DFT results

With r2SCAN, we obtain for Pd8Ga2B (C2/m) a free-carrier plasma frequency of 4.54 eV, a Fermi velocity vF (rms) of 5.60 ×10⁵ m/s, a product of resistivity and mean free path of 14.0 ×10⁻¹⁶ Ω m², a minimum plasma energy ħω_p of 4.33 eV, a largest intraband plasma frequency of 4.80 eV and a ρ0λ along the best axis of 12.7 ×10⁻¹⁶ Ω m².
Calculations on Y2RhPd (Pmc21) with r2SCAN yield a free-carrier plasma frequency of 3.42 eV, a Fermi velocity vF (rms) of 4.03 ×10⁵ m/s, a product of resistivity and mean free path of 18.7 ×10⁻¹⁶ Ω m², a minimum plasma energy ħω_p of 3.15 eV, a largest intraband plasma frequency of 3.69 eV and a ρ0λ along the best axis of 16.2 ×10⁻¹⁶ Ω m².
Calculations on tetragonal Ca1 Y2 Zn1 (P4/mmm) with r2SCAN yield a free-carrier plasma frequency of 1.39 eV, a Fermi velocity vF (rms) of 2.05 ×10⁵ m/s, a product of resistivity and mean free path of 66.4 ×10⁻¹⁶ Ω m², a minimum plasma energy ħω_p of 1.38 eV, a largest intraband plasma frequency of 1.41 eV and a ρ0λ along the best axis of 64.7 ×10⁻¹⁶ Ω m².
With r2SCAN, we obtain for hexagonal Ba1 H9 Os1 (P63/mmc) a free-carrier plasma frequency of 2.34 eV, a Fermi velocity vF (rms) of 4.43 ×10⁵ m/s, a product of resistivity and mean free path of 41.5 ×10⁻¹⁶ Ω m², a minimum plasma energy ħω_p of 0.98 eV, a largest intraband plasma frequency of 3.81 eV and a ρ0λ along the best axis of 16.1 ×10⁻¹⁶ Ω m².
Calculations on Ba3InGa4 (C2/m) with r2SCAN yield a free-carrier plasma frequency of 2.96 eV, a Fermi velocity vF (rms) of 4.49 ×10⁵ m/s, a product of resistivity and mean free path of 27.3 ×10⁻¹⁶ Ω m², a minimum plasma energy ħω_p of 2.16 eV, a largest intraband plasma frequency of 3.74 eV and a ρ0λ along the best axis of 17.8 ×10⁻¹⁶ Ω m².
With r2SCAN, we obtain for tetragonal Cu4 Ti3 (I4/mmm) a free-carrier plasma frequency of 3.27 eV, a Fermi velocity vF (rms) of 4.09 ×10⁵ m/s, a product of resistivity and mean free path of 19.4 ×10⁻¹⁶ Ω m², a minimum plasma energy ħω_p of 1.80 eV, a largest intraband plasma frequency of 3.80 eV and a ρ0λ along the best axis of 14.4 ×10⁻¹⁶ Ω m².
Calculations on YRuB (P-6m2) with r2SCAN yield a free-carrier plasma frequency of 3.80 eV, a Fermi velocity vF (rms) of 4.73 ×10⁵ m/s, a product of resistivity and mean free path of 17.9 ×10⁻¹⁶ Ω m², a minimum plasma energy ħω_p of 3.38 eV, a largest intraband plasma frequency of 4.00 eV and a ρ0λ along the best axis of 16.6 ×10⁻¹⁶ Ω m².
Calculations on tetragonal Ca2 Pt5 Si2 (P4/mmm) with r2SCAN yield a free-carrier plasma frequency of 3.54 eV, a Fermi velocity vF (rms) of 4.78 ×10⁵ m/s, a product of resistivity and mean free path of 23.4 ×10⁻¹⁶ Ω m², a minimum plasma energy ħω_p of 3.07 eV, a largest intraband plasma frequency of 3.76 eV and a ρ0λ along the best axis of 21.5 ×10⁻¹⁶ Ω m².
Calculations on tetragonal Mg8 Ni4 Y1 (I4/mmm) with r2SCAN yield a free-carrier plasma frequency of 3.78 eV, a Fermi velocity vF (rms) of 4.29 ×10⁵ m/s, a product of resistivity and mean free path of 15.9 ×10⁻¹⁶ Ω m², a minimum plasma energy ħω_p of 3.29 eV, a largest intraband plasma frequency of 4.01 eV and a ρ0λ along the best axis of 14.6 ×10⁻¹⁶ Ω m².
Calculations on orthorhombic Ir2 Mo1 Ni1 (Pmmn) with r2SCAN yield a free-carrier plasma frequency of 3.79 eV, a Fermi velocity vF (rms) of 3.42 ×10⁵ m/s, a product of resistivity and mean free path of 13.2 ×10⁻¹⁶ Ω m², a minimum plasma energy ħω_p of 3.10 eV, a largest intraband plasma frequency of 4.46 eV and a ρ0λ along the best axis of 9.40 ×10⁻¹⁶ Ω m².
Calculations on hexagonal Cd3 Sc1 (P63/mmc) with r2SCAN yield a free-carrier plasma frequency of 4.50 eV, a Fermi velocity vF (rms) of 5.46 ×10⁵ m/s, a product of resistivity and mean free path of 14.4 ×10⁻¹⁶ Ω m², a minimum plasma energy ħω_p of 4.47 eV, a largest intraband plasma frequency of 4.56 eV and a ρ0λ along the best axis of 13.0 ×10⁻¹⁶ Ω m².
Calculations on FeRuPt6 (C2/m) with r2SCAN yield a free-carrier plasma frequency of 2.53 eV, a Fermi velocity vF (rms) of 2.13 ×10⁵ m/s, a product of resistivity and mean free path of 18.2 ×10⁻¹⁶ Ω m², a minimum plasma energy ħω_p of 2.30 eV, a largest intraband plasma frequency of 2.71 eV and a ρ0λ along the best axis of 16.5 ×10⁻¹⁶ Ω m².